DFT results

formula  space group  case  functional  remark  result
monoclinic hafnia  -  S_O–Ta_Hf pair, charge 0, spin 1/2, on the O site with 3 Hf at a mean 2.08 Å, about C1 symmetry, nucleus: Hf with 6 O at 2.04 to 2.34 Å and 1 S at 2.38 Å, 4.43 Å from the atom with the most spin  DD-PBE0 on HSE06 geometries  -  ∫(ρ↑ − ρ↓) dV over the atom's Voronoi cell 0.010 electrons
nitrided SiO2 on Si(001)  -  added O atom (bonded to 1 H at 0.96 Å and 1 Si at 1.64 Å with an angle of 125°; 0.2 Å into the amorphous SiO2 from the interface) at a Si dangling bond (backed by three Si) with added OH (charge 0; 0.1 Å into the Si from the interface) in a stack  HSE06 ΔSCF  atoms' shifts narrowly missed their lab check; one small model of the interface  ΔBE(O 1s) vs. the interior mean of defect-free amorphous SiO₂ -1.09 eV
diamond (carbon)  -  B_C–Sn_C pair, charge 0, spin 1/2, about C3v symmetry, nucleus: C with 1 B at 1.54 Å, 3 C at 1.54 to 1.55 Å and 1 Sn at 2.56 Å, 1.54 Å from the atom with the most spin, mean of 3 alike  r2SCAN on HSE06 geometries  -  ∫(ρ↑ − ρ↓) dV over the atom's Voronoi cell 0.026 electrons
Si–O bond cleavage in SiH₃-OH by F⁻ in aqueous solution  -  3 additional explicit water molecules, 1 M etchant, associative mechanism  ωB97M-V/SMD//B3LYP-D4  this method missed its lab check; the change with temperature is unreliable; rough, as its top isn't a saddle  base-10 logarithm of the per-bond Eyring rate in s⁻¹ at 80 °C and an etchant concentration of 1 mol L⁻¹ -0.5
the reaction SiH3CH3* → SiH2CH3* + H* on Si-terminated CoSi2(111) precovered with 5.4 CH3 per nm²  -  1.12 nm² cell  optB88-vdW//rev-vdW-DF2  not checked against measurements; the surface itself rearranges  reaction energy with each species adsorbed separately -0.86 eV
hydroxylated α-Al₂O₃(0001) (15.3 bridging OH/nm²)  -  band of the O-H stretch of OH bonded to two Al (the lower in wavenumber of 2 such; 2 modes per cell) at the reacting site before the step O-H* + HfBr4 → O-HfBr3* + HBr, slab model with a cell area of 1.4 nm²  GGA-PBEsol  not checked against measurements; rough, from few k-points  IR intensity per cell summed over both in-plane directions 53 km/mol
V_O defect in amorphous In-Ga-Zn oxide, In/Ga/Zn = 2/1/3  -  EF at the CBM, referenced to ½O₂  HSE06 (relaxed in HSE06)  a learned potential made the glass; not checked against measurements  std. dev. of formation energy over sites, q = +2 0.77 eV
amorphous-phase Ga₂O₃  -  O atom (bonded to 3 Ga at 1.84 to 1.96 Å) (the lower in coupling of 2 such), quenched structure 6, no defects  r2SCAN with semicore states  such values missed their lab check; a learned potential made the glass  ¹⁷O QCC (C_Q) 5.85 MHz
amorphous InGaZnO_x (In/Ga/Zn molar ratio 1/4/1)  -  Ga atom (bonded to 4 O; 3.95 Å from the defect) at an O vacancy (charge +2; the missing O was bonded to 2 Ga and 1 Zn; nearest metals Ga at 2.3 Å, Zn at 2.4 Å, Ga at 2.6 Å, Ga at 3.5 Å and Ga at 3.6 Å)  LAK on r2SCAN geometries  such values missed their lab check; a learned potential made the glass  C_Q(⁷¹Ga) -21.1 MHz
diamond cubic silicon  Fd3̄m  Ga_Si–Te_Si pair, spin-polarized, total moment 0 μB at charge state +1 and 1 μB at charge state 0  HSE  depends on the cell's size; such energies were too low in their lab check  optical ionization energy (vertical) for electron detrapping from charge 0 0.08 eV; classical (Franck-Condon) emission energy for radiative hole capture at charge 0 1.06 eV; vertical photoionisation energy for hole release from charge state +1 1.10 eV
α-cristobalite SiO2(101) with 4.9 single silanols per nm²  -  surface O atom (bonded to Si, and to Hf of the adsorbate; 0.3 Å below the adsorbate-free surface's top heavy atom) beside the adsorbed product of the step O-Hf(NEtMe)3* + H2S → O-Hf(NEtMe)2(SH)* + HNEtMe (earlier: Hf(NEtMe)4 binds at O-H and loses NEtMe as HNEtMe), coverage 0.61 per nm²  PBEsol ΔSCF on r2SCAN+rVV10 geometries  its lab check passed, but had no case like this; the product may have lower forms  O 1s core-level binding energy (CLBE, from the surface's pre-adsorption vacuum level, aligned to one measured peak) 536.41 eV; XPS chemical shift of O 1s from the substrate component -1.53 eV
amorphous gallium-zinc oxide (2:1 Ga:Zn)  -  O atom (bonded to 3 Ga; 2.99 Å from the defect) at an O vacancy (charge 0; the missing O was bonded to 2 Ga and 1 Zn; nearest metals Ga at 1.5 Å, Ga at 1.6 Å, Zn at 2.4 Å, Zn at 3.1 Å and Ga at 3.2 Å)  r²SCAN  not checked against measurements; a learned potential made the glass; with the core hole its sign may differ  initial-state O 1s core-level shift (CLS) from the mean O binding energy in the defect-free film 1.01 eV; ΔEB(O 1s, initial state) with respect to the same site in the defect-free cell 0.11 eV
germanium monotelluride (GeTe)  R3m  polar rhombohedral phase, (112̄0)[1̄101] shear, remaining stresses relaxed  RPBE  the same calculation in r2SCAN missed its lab check; the structure may change to another form before the highest stress  ideal shear strength (first maximum of the true stress) 1.51 GPa
additional C atom in a-WN  -  one periodic cell, bottleneck saddle of the easiest infinite path, local environment N (1.81 Å), W (2.02, 2.06, 2.08, 2.14, 2.28 Å), ZPE-uncorrected  RPBE on rescaled r2SCAN geometries  not checked against measurements; a most stable site has a host atom moved to another place, and a lower one may have been missed; an unconverged hop may be higher; for H in metallic glasses such barriers are mostly above the measured ones; a learned potential made the glass  diffusion activation energy ED 3.20 eV
clean W(110)  -  band of the symmetric W-O stretch of O bonded to Mo and two W (mixed with the Mo-O stretch of O bonded to Mo and two W; one mode per cell) at the reacting site before the step MoO2Cl* → MoO2* + Cl* (earlier: MoO2Cl2 dissociates at its bond to Cl), slab model with a cell area of 1.1 nm²  r2SCAN+rVV10  such values missed their lab check in r2SCAN+rVV10; other bonds also changed, which the equation doesn't show  harmonic frequency 441 1/cm
amorphous InGaZnO_x (In/Ga/Zn molar ratio 1/2/1)  -  O atom (bonded to 1 Ga and 2 Zn; 3.32 Å from the defect) at an O vacancy holding two H (charge 0; as two H on metals; the missing O was bonded to 2 Ga and 1 Zn; nearest metals Zn at 1.7 Å, Ga at 1.9 Å, Ga at 2.1 Å, Ga at 3.1 Å and Zn at 3.3 Å)  HSE06 on r2SCAN geometries  such values missed their lab check; a learned potential made the glass  ¹⁷O QCC (C_Q) 5.13 MHz